| Formula | System | Functional | Remark | Result |
|---|---|---|---|---|
| gas-phase reaction POCl3 + HF → POFCl2 + HCl | - | ωB97M(2)//PBE0-D3(BJ) | not checked against measurements; the barrier from the reactants' complex may be much higher | one-step activation enthalpy at 298 K relative to the separated reactants 202.8 kJ mol⁻¹ |
| gas-phase reaction Se(iPr)2 → SeH(iPr) + propene | - | PBE0-D3(BJ) | not checked against measurements | HTS − H_reactants at 298 K, single step 232.4 kJ mol⁻¹; entropy of activation at 298 K and 1 bar (one step) 23 J/(mol K) |
| gas-phase reaction RhHI2 → RhI + HI | - | ωB97M-V//PBE0-D3(BJ) | not checked against measurements; the saddle lies below the separated products; unsure, as CCSD(T) disagrees; a ground state's spin is unsure; spin-contaminated; the program warned about an electronic state; the products need a change of spin | HTS − H_reactants at 298 K, single step 103.0 kJ mol⁻¹; Gibbs activation energy of the one-step reaction at 298 K and 1 bar 98 kJ mol⁻¹; Gibbs activation energy of the one-step reaction at 500 K and 1 bar 95 kJ mol⁻¹; Gibbs activation energy of the one-step reaction at 700 K and 1 bar 92 kJ mol⁻¹ |
| the gas-phase reaction BH2Br → BBr + H2 | - | r2SCAN+rVV10//PBE0-D3(BJ) | the same calculation in ωB97M-V missed its lab check on main-group barriers | transition-state enthalpy relative to reactants at 298 K, one step 360.6 kJ mol⁻¹ |
| gas-phase protolysis Ru(EtCp)(dmpd) + CH3OH → Ru(CH3O)(dmpd) + EtCpH | EtCpH: 1-ethylcyclopentadiene, dmpd: 2,4-dimethylpentadienyl | PW6B95-D3(BJ)//ωB97X-D3(BJ) | the same calculation in ωB97M-V missed its lab check on activation energies; the saddle lies below the separated products | enthalpy of activation at 298 K (singlet pathway, from separated reactants) 166.0 kJ mol⁻¹ |
| gas-phase reaction CH3C(CH2)OH → CH2CCH2 + H2O | - | r2SCAN+rVV10//PBE0-D3(BJ) | the same calculation in ωB97M-V missed its lab check on main-group barriers | transition-state enthalpy relative to reactants at 298 K, one step 314.8 kJ mol⁻¹ |
| gas-phase reaction BH3 → BH + H2 | - | ωB97M-V | not checked against measurements | HTS − H_reactants at 298 K, single step 354.2 kJ mol⁻¹; Gibbs activation energy of the one-step reaction at 298 K and 1 bar 347 kJ mol⁻¹; Gibbs activation energy of the one-step reaction at 500 K and 1 bar 342 kJ mol⁻¹; Gibbs activation energy of the one-step reaction at 700 K and 1 bar 337 kJ mol⁻¹; entropy of activation at 298 K and 1 bar (one step) 23 J/(mol K) |
| vapor-phase conversion of RhCl(CO)2 into RhHClI(CO)2 via HI oxidative addition | - | PBE0-D3(BJ)//ωB97X-D3(BJ) | the same calculation in ωB97M-V missed its lab check on activation energies | enthalpy of activation at 298 K (singlet pathway, from separated reactants) -55.1 kJ mol⁻¹ |
| gas-phase reaction Al(CH3)2F → Al(CH2)F + CH4 | - | ωB97M-V//PBE0-D3(BJ) | this method missed its lab check on main-group barriers | transition-state enthalpy relative to reactants at 298 K, one step 343.1 kJ mol⁻¹ |
| insertion reaction Zn(CH3)2 + SiF2 → Zn(SiF2CH3)(CH3) in the gas phase | - | PBE0-D3(BJ)//ωB97X-D3(BJ) | the same calculation in ωB97M-V missed its lab check on activation energies | enthalpy of activation at 298 K (singlet pathway, from separated reactants) -14.6 kJ mol⁻¹ |
| gas-phase reaction HN(CH3)2 + Si(NH2)(OSiH3)3 → NH3 + Si(OSiH3)3(N(CH3)2) | second reactant: a molecular model of an amino group on oxide; surface modeled: silicon oxynitride | r2SCAN-D4//ωB97X-D3(BJ) | not checked against measurements; part of the path wasn't followed, so the barrier may be higher | enthalpy of activation at 298 K (singlet pathway, from separated reactants) 77.5 kJ mol⁻¹ |
| the gas-phase reaction Al(CH3CH(CH2)CH3)3 → AlH(CH3CH(CH2)CH3)2 + CH3C(CH2)CH3 | - | optB88-vdW//PBE0-D3(BJ) | the same calculation in ωB97M-V missed its lab check on main-group barriers; the saddle lies below the separated products | transition-state enthalpy relative to reactants at 298 K, one step 82.9 kJ mol⁻¹ |
| gas-phase reaction Si(NEtMe)(OMe)3 → Si(NHMe)(OMe)3 + C2H4 | - | ωB97M(2)//PBE0-D3(BJ) | not checked against measurements | HTS − H_reactants at 298 K, single step 287.4 kJ mol⁻¹ |
| the gas-phase reaction Si(nPr)4 → SiH(nPr)3 + propene | - | CCSD(T)//PBE0-D3(BJ) | not checked against measurements | HTS − H_reactants at 298 K, single step 348.4 kJ mol⁻¹ |
| gas-phase reaction C6H5NH2 + SiF(OSiH3)3 → HF + Si(OSiH3)3(NHC6H5) | second reactant: a molecular model of a fluoride; surface modeled: silica | ωB97M-V//ωB97X-D3(BJ) | not checked against measurements | enthalpy of activation at 298 K (singlet pathway, from separated reactants) 85.8 kJ mol⁻¹ |
| the gas-phase reaction TeMe2 + H2O → TeMe(OH) + CH4 | - | CCSD(T)//PBE0-D3(BJ) | not checked against measurements; the barrier from the reactants' complex may be much higher | one-step activation enthalpy at 298 K relative to the separated reactants 261.9 kJ mol⁻¹ |
| gas-phase reaction ZrCl3(OtBu) → ZrCl3(OH) + Me2C=CH2 | - | ωB97M-V//PBE0-D3(BJ) | not checked against measurements | HTS − H_reactants at 298 K, single step 192.3 kJ mol⁻¹; Gibbs activation energy of the one-step reaction at 298 K and 1 bar 189 kJ mol⁻¹; Gibbs activation energy of the one-step reaction at 500 K and 1 bar 187 kJ mol⁻¹; Gibbs activation energy of the one-step reaction at 700 K and 1 bar 185 kJ mol⁻¹ |
| the gas-phase abstraction Ir(MeCp)(chd) + H → Ir(cyclo[CH2CHCHCHCHCH])(MeCp) + H2 | chd: 1,3-cyclohexadiene | PW6B95-D3(BJ)//ωB97X-D3(BJ) | the same calculation in ωB97M-V missed its lab check on activation energies | doublet TS enthalpy relative to isolated reactants (T = 298 K) 5.9 kJ mol⁻¹ |
| the gas-phase reaction Mo(NtBu)2H(NMe2) → Mo(NtBu)2 + HNMe2 | - | ωB97M(2)//PBE0-D3(BJ) | not checked against measurements; the saddle lies below the separated products; the products need a change of spin | HTS − H_reactants at 298 K, single step 177.0 kJ mol⁻¹ |
| gas-phase abstraction Rh(C2H4)2(acac) + OH → Rh(CH3C(O)CHC(CH2)O)(C2H4)2 + H2O | acac: acetylacetonate | r2SCAN-D4//ωB97X-D3(BJ) | the same calculation in ωB97M-V missed its lab check on activation energies | doublet TS enthalpy relative to isolated reactants (T = 298 K) -27.4 kJ mol⁻¹ |
| gas-phase reaction CoCp(CO) + Si(NH2)4 → CoH(NHSi(NH2)3)Cp(CO) | second reactant: a molecular model of an amino group; surface modeled: silicon nitride | PBE0-D3(BJ)//ωB97X-D3(BJ) | not checked against measurements | activation enthalpy at 298 K relative to the separated reactants on the triplet surface 127.2 kJ mol⁻¹ |
| gas-phase reaction Ru(tmm)(CO)2 + SiH3NHSiH3 → RuH(N(SiH3)2)(tmm)(CO)2 | second reactant: a molecular model of an imide bridge; surface modeled: silicon nitride; tmm: trimethylenemethane | r2SCAN-D4//ωB97X-D3(BJ) | not checked against measurements | activation enthalpy at 298 K relative to the separated reactants on the triplet surface 185.3 kJ mol⁻¹ |
| gas-phase abstraction Rh(cod)Cp + H → Rh(cyclo[CH2CH2CHCHCH2CHCHCH])Cp + H2 | cod: 1,5-cyclooctadiene | ωB97M-V//ωB97X-D3(BJ) | this method missed its lab check on activation energies | doublet TS enthalpy relative to isolated reactants (T = 298 K) 14.8 kJ mol⁻¹ |
| the gas-phase reaction Al(Me-amd)(CH3)2 → Al(CH3)3 + CH3NCNCH3 | Me-amd: N,N'-dimethylacetamidinate | CCSD(T)//PBE0-D3(BJ) | the same calculation in ωB97M-V missed its lab check on main-group barriers; the saddle lies below the separated products; a bond opens before this saddle, over an unknown barrier | transition-state enthalpy relative to reactants at 298 K, one step 254.7 kJ mol⁻¹ |
| the gas-phase reaction Zr(NiPr2)(OMe)3 → ZrH(OMe)3 + iPrN=CMe2 | - | PBE0-D3(BJ) | not checked against measurements; the saddle lies below the separated products | HTS − H_reactants at 298 K, single step 155.5 kJ mol⁻¹; entropy of activation at 298 K and 1 bar (one step) -31 J/(mol K) |
| gas-phase reaction HfI4 + H2S → HfI3(SH) + HI | - | r2SCAN-D4//PBE0-D3(BJ) | not checked against measurements; the barrier from the reactants' complex may be much higher | one-step activation enthalpy at 298 K relative to the separated reactants 54.1 kJ mol⁻¹ |
| vapor-phase conversion of CuI into CuHClI via HCl oxidative addition | - | PBE0-D3(BJ)//ωB97X-D3(BJ) | the same calculation in ωB97M-V missed its lab check on activation energies | activation enthalpy at 298 K relative to the separated reactants on the triplet surface 213.5 kJ mol⁻¹ |
| gas-phase reaction SiH3(NHtBu) → SiH3(NH2) + Me2C=CH2 | - | CCSD(T)//PBE0-D3(BJ) | not checked against measurements | HTS − H_reactants at 298 K, single step 298.6 kJ mol⁻¹ |
| gas-phase formation of Si(CH3)3(NHNH2) and HCl from SiCl(CH3)3 and N2H4 by protonolysis | - | CCSD(T)//ωB97X-D3(BJ) | the same calculation in ωB97M-V missed its lab check on activation energies | enthalpy of activation at 298 K (singlet pathway, from separated reactants) 68.2 kJ mol⁻¹ |
| gas-phase reaction NH3 + cyclo[CH2SiH2CH2SiH2] → CH3SiH2CH2SiH2NH2 | second reactant: a molecular model of a carbosilane ring of two Si; surface modeled: a low-k organosilicate | r2SCAN-D4//ωB97X-D3(BJ) | not checked against measurements | enthalpy of activation at 298 K (singlet pathway, from separated reactants) 122.7 kJ mol⁻¹ |
| the gas-phase reaction Al(C2H5)2Br → AlH(C2H5)Br + C2H4 | - | ωB97M-V//PBE0-D3(BJ) | this method missed its lab check on main-group barriers | transition-state enthalpy relative to reactants at 298 K, one step 138.7 kJ mol⁻¹ |
| gas-phase reaction SiH2(CH3)2 → Si(CH3)2 + H2 | - | RPBE//PBE0-D3(BJ) | the same calculation in ωB97M-V missed its lab check on main-group barriers | transition-state enthalpy relative to reactants at 298 K, one step 244.5 kJ mol⁻¹ |